Simulation summary

With DFT-r2SCAN, we obtain for an O atom (bonded to 3 In; to 4 In without the defect; 2.39 Å from the defect) at an O vacancy holding one H (charge +1; as H on metal; the missing O was bonded to 3 In and 1 Zn; nearest metals In at 1.9 Å, In at 2.5 Å, In at 2.5 Å, Zn at 2.6 Å and In at 3.3 Å) in a-InGaZnO (In:Ga:Zn = 5:1:3) (remark: not checked against measurements; a learned potential made the glass; includes a lasting rearrangement of the glass; without the cell's charged background, about 0.2 eV higher per unit of positive charge; with the core hole its sign may differ) an initial-state ΔBE(O 1s) vs. the O mean in the defect-free film of -0.80 eV and an initial-state oxygen 1s core-electron binding energy minus that of the same atom without the defect of -0.19 eV.
Calculations on an O atom (bonded to 4 In; 2.68 Å from the defect) at an O vacancy holding one H (charge +1; as H on metal; the missing O was bonded to 1 In and 2 Ga; nearest metals Ga at 1.8 Å, In at 2.0 Å, Ga at 2.7 Å, Ga at 3.0 Å and In at 3.2 Å) in amorphous In-Ga-O with In:Ga = 1:1 with DFT-r2SCAN (remark: not checked against measurements; a learned potential made the glass; without the cell's charged background, about 0.2 eV higher per unit of positive charge; with the core hole its sign may differ) yield an initial-state ΔBE(O 1s) vs. the O mean in the defect-free film of -0.27 eV and an initial-state oxygen 1s core-electron binding energy minus that of the same atom without the defect of -0.05 eV.
With DFT-r2SCAN, we obtain for an O atom (bonded to 1 In, 1 Ga and 1 Zn; 3.70 Å from the defect) at an O vacancy (charge 0; the missing O was bonded to 1 In, 1 Ga and 1 Zn; nearest metals Ga at 1.4 Å, In at 1.8 Å, Zn at 2.0 Å, In at 3.6 Å and In at 3.8 Å) in amorphous In-Ga-Zn oxide (In:Ga:Zn = 2:1:1) (remark: not checked against measurements; a learned potential made the glass; with the core hole its sign may differ) an initial-state ΔBE(O 1s) vs. the O mean in the defect-free film of -0.23 eV and an initial-state oxygen 1s core-electron binding energy minus that of the same atom without the defect of 0.04 eV.
With DFT-r2SCAN, we obtain for an O atom (bonded to 2 In, 1 Ga and 1 Zn; 2.50 Å from the defect) at an O vacancy holding two H (charge +2; as one H on metal and a hydroxyl; the missing O was bonded to 4 In; nearest metals In at 2.3 Å, In at 2.3 Å, In at 2.3 Å, In at 2.6 Å and Ga at 3.6 Å) in a-InGaZnO4 (low density, 5.53 g/cc) (remark: not checked against measurements; a learned potential made the glass; without the cell's charged background, about 0.2 eV higher per unit of positive charge; with the core hole its sign may differ) an initial-state ΔBE(O 1s) vs. the O mean in the defect-free film of 0.59 eV and an initial-state oxygen 1s core-electron binding energy minus that of the same atom without the defect of 0.10 eV.
With DFT-r2SCAN, we obtain for an O atom (bonded to 3 In; 3.88 Å from the defect) at an O vacancy (charge +2; the missing O was bonded to 3 In; nearest metals In at 2.5 Å, In at 2.9 Å, In at 3.2 Å, In at 3.6 Å and In at 3.8 Å) in non-crystalline In2O3 (remark: not checked against measurements; a learned potential made the glass; includes a lasting rearrangement of the glass; without the cell's charged background, about 0.2 eV higher per unit of positive charge; with the core hole its sign may differ) an initial-state ΔBE(O 1s) vs. the O mean in the defect-free film of -0.35 eV and an initial-state oxygen 1s core-electron binding energy minus that of the same atom without the defect of -0.34 eV.
Calculations on an O atom (bonded to 2 Ga and 1 Zn; 3.04 Å from the defect) at an O vacancy holding two H (charge 0; as two H on metals; the missing O was bonded to 3 Ga; nearest metals Ga at 1.8 Å, Ga at 2.0 Å, Ga at 2.4 Å, Ga at 2.8 Å and Zn at 3.2 Å) in a-InGaZnO (In:Ga:Zn = 1:4:1) with DFT-r2SCAN (remark: not checked against measurements; a learned potential made the glass; with the core hole its sign may differ) yield an initial-state ΔBE(O 1s) vs. the O mean in the defect-free film of -0.39 eV and an initial-state oxygen 1s core-electron binding energy minus that of the same atom without the defect of 0.06 eV.
Calculations on an O atom (neighbours Ga at 1.85 Å (which has 4 O), Ga at 1.88 Å (5 O), Zn at 2.02 Å (4 O)) in amorphous Ga-Zn oxide (Ga:Zn = 5:1) (defect-free, quenched sample 1) with DFT-r2SCAN (remark: not checked against measurements; a learned potential made the glass) yield an initial-state ΔBE(O 1s) vs. the O mean in the defect-free film of -0.08 eV.
With DFT-r2SCAN, we obtain for an O atom (bonded to 1 In, 1 Ga and 1 Zn; 2.90 Å from the defect) at interstitial H (charge -1; as H on metal; nearest metals Ga at 1.6 Å, Zn at 1.9 Å, Ga at 2.5 Å, Zn at 3.2 Å and Zn at 3.5 Å) in amorphous In-Ga-Zn oxide (In:Ga:Zn = 1:3:6) (remark: not checked against measurements; a learned potential made the glass; usually not the lowest form at this charge; without the cell's charged background, about 0.2 eV higher per unit of positive charge; with the core hole its sign may differ) an initial-state ΔBE(O 1s) vs. the O mean in the defect-free film of -0.12 eV and an initial-state oxygen 1s core-electron binding energy minus that of the same atom without the defect of -0.11 eV.
Calculations on an O atom (neighbours Ga at 1.84 Å (which has 4 O), Zn at 2.00 Å (4 O), In at 2.25 Å (6 O)) in a-InGaZnO (In:Ga:Zn = 3:1:2) (quenched, defect-free, sample ID 5) with DFT-r2SCAN (remark: not checked against measurements; a learned potential made the glass) yield an initial-state ΔBE(O 1s) vs. the O mean in the defect-free film of 0.02 eV.
With DFT-r2SCAN, we obtain for an O atom (bonded to 1 In, 1 Ga and 1 Zn; 3.52 Å from the defect) at interstitial H (charge -1; as a hydroxyl; nearest metals Ga at 2.5 Å, Zn at 2.7 Å, In at 2.7 Å, Zn at 3.1 Å and In at 3.2 Å) in a-InGaZnO (In:Ga:Zn = 4:1:1) (remark: not checked against measurements; a learned potential made the glass; it may ionize in a larger cell; metals trap two of the electrons, and in HSE06 such forms are almost never as stable as charge +1; without the cell's charged background, about 0.2 eV higher per unit of positive charge; with the core hole its sign may differ) an initial-state ΔBE(O 1s) vs. the O mean in the defect-free film of -0.15 eV and an initial-state oxygen 1s core-electron binding energy minus that of the same atom without the defect of -0.08 eV.
With DFT-r2SCAN, we obtain for an O atom (bonded to 3 Ga; 1.92 Å from the defect) at an O vacancy (charge +2; the missing O was bonded to 4 Ga; nearest metals Ga at 2.1 Å, Ga at 2.2 Å, Ga at 2.3 Å, Ga at 2.4 Å and Ga at 3.3 Å) in amorphous Ga2O3 (remark: not checked against measurements; a learned potential made the glass; without the cell's charged background, about 0.2 eV higher per unit of positive charge; with the core hole its sign may differ) an initial-state ΔBE(O 1s) vs. the O mean in the defect-free film of 0.57 eV and an initial-state oxygen 1s core-electron binding energy minus that of the same atom without the defect of 0.59 eV.
Calculations on an O atom (neighbours In at 2.05 Å (which has 4 O), In at 2.07 Å (5 O), In at 2.11 Å (5 O); 2.75 Å from the defect) at an O vacancy (charge 0; the missing O was bonded to 3 In; nearest metals In at 1.9 Å, In at 2.5 Å, In at 2.5 Å, In at 3.1 Å and In at 3.3 Å) in amorphous In-Zn oxide (In:Zn = 5:1) with DFT-r2SCAN (remark: not checked against measurements; a learned potential made the glass; it may ionize in a larger cell; with the core hole its sign may differ) yield an initial-state ΔBE(O 1s) vs. the O mean in the defect-free film of -0.34 eV and an initial-state oxygen 1s core-electron binding energy minus that of the same atom without the defect of -0.42 eV.
With DFT-r2SCAN, we obtain for an O atom (bonded to 1 Ga and 2 Zn; 2.93 Å from the defect) at an O vacancy holding one H (charge -1; as H on metal; the missing O was bonded to 4 Zn; nearest metals Zn at 1.6 Å, Zn at 1.8 Å, Zn at 1.9 Å, Zn at 2.1 Å and Zn at 2.9 Å) in amorphous Ga-Zn-O with Ga:Zn = 1:2 (remark: not checked against measurements; a learned potential made the glass; it may ionize in a larger cell; metals trap two of the electrons, and in HSE06 such forms are almost never as stable as charge +1; without the cell's charged background, about 0.2 eV higher per unit of positive charge; with the core hole its sign may differ) an initial-state ΔBE(O 1s) vs. the O mean in the defect-free film of -0.64 eV and an initial-state oxygen 1s core-electron binding energy minus that of the same atom without the defect of -0.23 eV.
With DFT-r2SCAN, we obtain for an O atom (neighbours Zn at 2.00 Å (which has 4 O), In at 2.09 Å (5 O), In at 2.21 Å (6 O), Zn at 2.33 Å (5 O)) in amorphous In-Zn-O with In:Zn = 1:2 (quenched, defect-free, sample ID 1) (remark: not checked against measurements; a learned potential made the glass) an initial-state ΔBE(O 1s) vs. the O mean in the defect-free film of -0.23 eV.
With DFT-r2SCAN, we obtain for an O atom (bonded to 2 Ga and 1 Zn; 3.41 Å from the defect) at interstitial H (charge -1; as H on metal; nearest metals Zn at 1.6 Å, Ga at 2.6 Å, Zn at 2.6 Å, Zn at 3.0 Å and Ga at 3.1 Å) in amorphous Ga-Zn-O with Ga:Zn = 1:1 (remark: not checked against measurements; a learned potential made the glass; usually not the lowest form at this charge; without the cell's charged background, about 0.2 eV higher per unit of positive charge; with the core hole its sign may differ) an initial-state ΔBE(O 1s) vs. the O mean in the defect-free film of 0.07 eV and an initial-state oxygen 1s core-electron binding energy minus that of the same atom without the defect of -0.01 eV.
With DFT-r2SCAN, we obtain for an O atom (bonded to 2 Ga and 1 Zn; 2.58 Å from the defect) at an O vacancy holding one H (charge -1; as H on metal; the missing O was bonded to 3 Ga; nearest metals Ga at 1.4 Å, Ga at 1.6 Å, Ga at 2.2 Å, Ga at 3.4 Å and Zn at 3.4 Å) in amorphous Ga-Zn-O with Ga:Zn = 2:1 (remark: not checked against measurements; a learned potential made the glass; metals trap two of the electrons, and in HSE06 such forms are almost never as stable as charge +1; without the cell's charged background, about 0.2 eV higher per unit of positive charge; with the core hole its sign may differ) an initial-state ΔBE(O 1s) vs. the O mean in the defect-free film of -0.22 eV and an initial-state oxygen 1s core-electron binding energy minus that of the same atom without the defect of -0.92 eV.